Computed values

When IrNi$_{3}$Ge$_{2}$Si$_{2}$ (Pm, monoclinic) is calculated with r2SCAN+rVV10, the density of electronic states g(E) within roughly 0.2 eV on either side of the Fermi level is 0.266 states/eV per atom. We ran PBE+U on the dysprosium chromium oxide Dy$_{2}$Cr$_{2}$O$_{7}$ (I4$_{1}$/a, tetragonal) and found that its V/N is 11.5 Å³/atom. When gamma titanium aluminide (at 1.5 GPa) is calculated with PBEsol, the V/N is 15.6 Å³/atom. We ran r2SCAN on Ga$_{8}$SnGeO$_{16}$ (P$\bar{1}$, triclinic) (-1% biaxial strain in the (010) plane) (remark: doubtful) and found that its reciprocal of the direction-averaged inverse hole effective mass is 3.205 m₀. When ordered NbAs$_{0.5}$P$_{0.5}$ (Cc, monoclinic) (-1.6% biaxial strain in the (001) plane) is calculated with PBEsol, the V/N is 16.1 Å³/atom. We ran r2SCAN on the strontium hafnium tin oxide Sr$_{2}$HfSnO$_{6}$ (P4/mmm, tetragonal) (at 6 GPa) and found that its average electron effective mass is 0.34 m₀. When the lutetium gallium aluminum oxide Lu$_{2}$GaAlO$_{6}$ (R3, rhombohedral) is calculated with r2SCAN, the calculated band gap is 4.15 eV. When a sheet of PtSe2 (+1% uniaxial strain in its plane, at right angles to a shortest lattice vector) is calculated with HSE06@PBE, the calculated band gap is 1.86 eV.